Relaxed structures from a DFT study of SiH3SiHSiH3 adsorbed on Si-terminated HfSi(210) (axes b < c < a)

They can include metastable forms and reference structures, such as a clean host or a free molecule. Learned potentials proposed many of the starting structures, and made any amorphous part.

A slab (H7Hf24Si27), relaxed in rev-vdW-DF2 with the first 20 atoms held:
58
Lattice="11.48 0 0 -4.7718 9.3161 0 0 0 25" pbc="T T F"
Si 0.788 1.233 6
Si 4.815 4.577 6
Si -1.598 5.891 6
Si 2.429 9.235 6
Hf 9.566 1.217 6.156
Hf 3.223 2.393 6.156
Hf 7.18 5.875 6.156
Hf 0.837 7.051 6.156
Hf 6.514 2.595 6.669
Hf 0.172 3.771 6.669
Hf 4.129 7.253 6.669
Hf -2.214 8.428 6.669
Si 4.923 0.411 6.825
Si 8.95 3.754 6.825
Si 2.537 5.069 6.825
Si 6.564 8.412 6.825
Si 2.329 3.303 8.543
Si 7.395 4.618 8.543
Si -0.057 7.961 8.543
Si 5.009 9.276 8.543
Hf 2.302 9.254 8.75
Hf 0.757 1.102 8.761
Hf 4.685 4.603 8.758
Hf -1.654 5.771 8.778
Hf 4.035 1.333 9.23
Hf 9.181 2.492 9.229
Hf 1.648 6.002 9.241
Hf 6.793 7.137 9.248
Si 6.459 2.508 9.345
Si 0.081 3.784 9.368
Si 4.073 7.18 9.371
Si -2.307 8.417 9.399
Si -0.192 2.042 11.162
Hf 2.289 3.356 11.198
Hf 7.385 4.528 11.186
Hf -0.138 7.988 11.185
Hf 4.986 9.169 11.189
Si 5.005 3.271 11.29
Si -2.521 6.739 11.396
Si 2.587 7.965 11.353
Hf 6.755 1.214 11.614
Hf -0.792 4.715 11.725
Hf 4.359 5.849 11.708
Hf 1.577 0.15 11.771
Si 4.058 1.156 12.024
Si 9.019 2.506 12.028
Si 1.553 5.91 12.011
Si 6.668 7.199 12.07
Si 1.026 2.571 13.291
H 1.079 1.002 13.703
Si 3.184 4.215 13.725
H 4.311 5.396 13.662
H -1.203 4.866 13.797
H 4.038 3.24 14.49
Si -0.584 3.683 14.607
H 2.321 4.907 14.742
H 9.749 2.886 15.125
H 0.063 4.426 15.729

A slab (H7Hf24Si27), relaxed in rev-vdW-DF2 with the first 20 atoms held:
58
Lattice="11.48 0 0 -4.7718 9.3161 0 0 0 25" pbc="T T F"
Si 0.788 1.233 6
Si 4.815 4.577 6
Si -1.598 5.891 6
Si 2.429 9.235 6
Hf 9.566 1.217 6.156
Hf 3.223 2.393 6.156
Hf 7.18 5.875 6.156
Hf 0.837 7.051 6.156
Hf 6.514 2.595 6.669
Hf 0.172 3.771 6.669
Hf 4.129 7.253 6.669
Hf -2.214 8.428 6.669
Si 4.923 0.411 6.825
Si 8.95 3.754 6.825
Si 2.537 5.069 6.825
Si 6.564 8.412 6.825
Si 2.329 3.303 8.543
Si 7.395 4.618 8.543
Si -0.057 7.961 8.543
Si 5.009 9.276 8.543
Hf 0.739 1.117 8.762
Hf 4.693 4.62 8.757
Hf -1.659 5.766 8.771
Hf 2.302 9.274 8.764
Hf 4.026 1.333 9.233
Hf 9.181 2.488 9.203
Hf 1.642 6.001 9.241
Hf 6.79 7.144 9.245
Si -2.312 8.42 9.345
Si 6.447 2.523 9.374
Si 0.075 3.776 9.372
Si 4.06 7.19 9.369
Hf 2.259 3.347 11.187
Hf 7.328 4.553 11.227
Hf -0.135 8 11.188
Hf 5 9.168 11.177
Si -0.091 2.073 11.332
Si 4.938 3.292 11.284
Si -2.526 6.76 11.33
Si 2.578 7.984 11.367
Hf 1.622 0.1 11.628
Hf 6.733 1.232 11.707
Hf -0.803 4.743 11.727
Hf 4.404 5.886 11.702
Si 9.077 2.443 11.862
Si 6.692 7.296 12.01
Si 3.997 1.205 12.079
Si 1.609 5.858 12.059
Si 8.584 4 13.531
Si 6.111 4.993 13.743
H 4.601 5.636 13.683
H 6.981 1.386 13.922
H -1.475 4.659 13.851
H 5.714 3.76 14.518
Si 8.074 2.074 14.782
H 6.655 5.946 14.773
H 9.175 1.084 14.96
H 7.376 2.26 16.093

A slab (H7Hf24Si27), relaxed in rev-vdW-DF2 with the first 20 atoms held:
58
Lattice="11.48 0 0 -4.7718 9.3161 0 0 0 25" pbc="T T F"
Si 0.788 1.233 6
Si 4.815 4.577 6
Si -1.598 5.891 6
Si 2.429 9.235 6
Hf 9.566 1.217 6.156
Hf 3.223 2.393 6.156
Hf 7.18 5.875 6.156
Hf 0.837 7.051 6.156
Hf 6.514 2.595 6.669
Hf 0.172 3.771 6.669
Hf 4.129 7.253 6.669
Hf -2.214 8.428 6.669
Si 4.923 0.411 6.825
Si 8.95 3.754 6.825
Si 2.537 5.069 6.825
Si 6.564 8.412 6.825
Si 2.329 3.303 8.543
Si 7.395 4.618 8.543
Si -0.057 7.961 8.543
Si 5.009 9.276 8.543
Hf 4.683 4.605 8.741
Hf -1.634 5.758 8.745
Hf 2.295 9.286 8.733
Hf 0.73 1.1 8.763
Hf 4.031 1.336 9.234
Hf 9.171 2.489 9.248
Hf 1.649 5.989 9.253
Hf 6.791 7.143 9.268
Si -2.307 8.418 9.339
Si 6.445 2.535 9.365
Si 0.076 3.749 9.355
Si 4.073 7.177 9.354
Si 2.529 7.954 11.124
Hf 2.231 3.312 11.176
Hf 7.364 4.533 11.196
Hf -0.183 8.031 11.236
Si -2.511 6.718 11.277
Hf 4.949 9.113 11.344
Si -0.178 2.052 11.362
Si 4.949 3.313 11.352
Hf 1.574 0.063 11.624
Hf -0.828 4.692 11.631
Hf 6.714 1.192 11.686
Hf 4.345 5.883 11.675
Si 3.912 1.246 12.031
Si 9.012 2.559 12.046
Si 6.76 7.15 12.03
Si 1.588 5.775 12.134
H -0.357 7.864 13.198
H 4.631 9.189 13.344
H 6.732 0.788 13.634
H 4.887 5.863 13.57
Si 4.635 7.588 13.715
Si 0.891 8.842 13.675
Si 2.37 7.031 14.072
H 4.946 0.025 14.893
H 5.468 7.64 14.953
H 2.184 6.147 15.28

A slab (H7Hf24Si27), relaxed in rev-vdW-DF2 with the first 20 atoms held:
58
Lattice="11.48 0 0 -4.7718 9.3161 0 0 0 25" pbc="T T F"
Si 0.788 1.233 6
Si 4.815 4.577 6
Si -1.598 5.891 6
Si 2.429 9.235 6
Hf 9.566 1.217 6.156
Hf 3.223 2.393 6.156
Hf 7.18 5.875 6.156
Hf 0.837 7.051 6.156
Hf 6.514 2.595 6.669
Hf 0.172 3.771 6.669
Hf 4.129 7.253 6.669
Hf -2.214 8.428 6.669
Si 4.923 0.411 6.825
Si 8.95 3.754 6.825
Si 2.537 5.069 6.825
Si 6.564 8.412 6.825
Si 2.329 3.303 8.543
Si 7.395 4.618 8.543
Si -0.057 7.961 8.543
Si 5.009 9.276 8.543
Hf 0.736 1.115 8.763
Hf 4.692 4.621 8.752
Hf -1.659 5.765 8.767
Hf 2.302 9.273 8.763
Hf 4.026 1.333 9.228
Hf 9.185 2.495 9.245
Hf 1.644 5.996 9.24
Hf 6.788 7.145 9.241
Si -2.313 8.422 9.344
Si 6.45 2.526 9.354
Si 0.079 3.769 9.365
Si 4.062 7.187 9.369
Hf 2.257 3.343 11.185
Hf -0.137 7.997 11.184
Hf 5.002 9.169 11.179
Si -0.105 2.077 11.335
Si 4.937 3.291 11.277
Hf 7.338 4.539 11.255
Si -2.535 6.768 11.31
Si 2.581 7.973 11.36
Hf 1.615 0.104 11.628
Hf 6.717 1.221 11.625
Hf -0.792 4.761 11.7
Hf 4.409 5.881 11.706
Si 9.06 2.417 11.982
Si 6.689 7.3 12.009
Si 4.003 1.198 12.069
Si 1.617 5.856 12.056
Si 8.692 4.114 13.552
H -1.367 4.878 13.695
H 4.62 5.58 13.684
Si 6.144 4.984 13.755
H 5.787 3.756 14.555
H 6.665 5.97 14.764
H 7.697 1.805 15.444
Si 8.675 2.926 15.58
H 10.041 2.368 15.813
H 8.288 3.783 16.741

A slab (H7Hf24Si27), relaxed in rev-vdW-DF2 with the first 20 atoms held:
58
Lattice="11.48 0 0 -4.7718 9.3161 0 0 0 25" pbc="T T F"
Si 0.788 1.233 6
Si 4.815 4.577 6
Si -1.598 5.891 6
Si 2.429 9.235 6
Hf 9.566 1.217 6.156
Hf 3.223 2.393 6.156
Hf 7.18 5.875 6.156
Hf 0.837 7.051 6.156
Hf 6.514 2.595 6.669
Hf 0.172 3.771 6.669
Hf 4.129 7.253 6.669
Hf -2.214 8.428 6.669
Si 4.923 0.411 6.825
Si 8.95 3.754 6.825
Si 2.537 5.069 6.825
Si 6.564 8.412 6.825
Si 2.329 3.303 8.543
Si 7.395 4.618 8.543
Si -0.057 7.961 8.543
Si 5.009 9.276 8.543
Hf 0.731 1.115 8.757
Hf 4.689 4.625 8.763
Hf -1.657 5.769 8.759
Hf 2.304 9.261 8.756
Hf 4.025 1.331 9.226
Hf 9.193 2.476 9.223
Hf 1.644 6 9.247
Hf 6.791 7.147 9.239
Si -2.318 8.425 9.34
Si 6.467 2.511 9.374
Si 0.082 3.764 9.367
Si 4.064 7.184 9.39
Hf 2.221 3.345 11.188
Si 4.888 3.311 11.205
Hf 7.419 4.535 11.198
Hf -0.144 8.008 11.18
Hf 4.991 9.182 11.19
Si -0.135 2.087 11.347
Si -2.542 6.793 11.287
Si 2.569 7.984 11.371
Hf 1.576 0.092 11.62
Hf 6.711 1.266 11.719
Hf -0.841 4.757 11.717
Hf 4.375 5.875 11.726
Si 3.947 1.193 12.048
Si 9.076 2.443 11.977
Si 1.584 5.865 12.045
Si 6.657 7.249 12.033
Si 6.253 3.624 13.292
H 6.417 2.055 13.654
Si 8.643 4.689 13.736
H -1.223 4.974 13.674
H 4.012 5.791 13.796
H 8.306 5.916 14.539
Si 4.618 4.61 14.612
H 8.718 3.558 14.733
H 3.45 3.784 15.033
H 5.196 5.342 15.778
